DFT results

At the r2SCAN+rVV10 level, Ba10I8O15Tb6 [Pmmm] shows an enthalpy of formation of -3.02 eV per atom.

At the PBE level, Hf2O7W [C2221] shows an enthalpy of formation of -2.92 eV per atom.

According to r2SCAN, AlCuLu [P-62m] has an enthalpy of formation of -0.49 eV per atom.

At the r2SCAN level, MnN2Sr [R-3m] shows an enthalpy of formation of -0.58 eV per atom.

At the HSEsol level, KMgInSb2 [P3m1] shows an enthalpy of formation of -0.49 eV per atom.

At the r2SCAN level, Fe4MnSi2Ti [P4/mmm] shows an enthalpy of formation of -0.33 eV per atom.

At the r2SCAN+rVV10 level, thallium(I) oxalate (Tl2C2O4) [P21/c] shows an enthalpy of formation of -1.15 eV per atom.

According to r2SCAN+rVV10, I4PdTl2 [P21/c] has an enthalpy of formation of -0.50 eV per atom.

At the r2SCAN0 level, strontium hexafluorosilicate (SrSiF6) [Fm-3m] shows an enthalpy of formation of -3.88 eV per atom.

At the PBE level, Fe2NaO4Rb [Pc] shows an enthalpy of formation of -1.48 eV per atom.

Experiment gives RhTi (phase not stated) a formation enthalpy of -143 kJ/mol (calorimetry at 1400 K, high-temperature mixing calorimetry). At the PBE level, L10 RhTi shows an enthalpy of formation of -0.74 eV per atom.

At the r2SCAN level, barium vanadium sulfide (BaVS3) [C2/c] shows an enthalpy of formation of -1.53 eV per atom.

At the r2SCAN level, EuO6Ta2 [Pnma] shows an enthalpy of formation of -3.28 eV per atom.

According to r2SCAN, PbAlB2O5F [Pmn21] has an enthalpy of formation of -2.63 eV per atom.

At the r2SCAN+rVV10 level, Ba2V3O9 [P21] shows an enthalpy of formation of -3.00 eV per atom.

According to r2SCAN+rVV10, Mg3MnTe4 [Pm] has an enthalpy of formation of -0.87 eV per atom.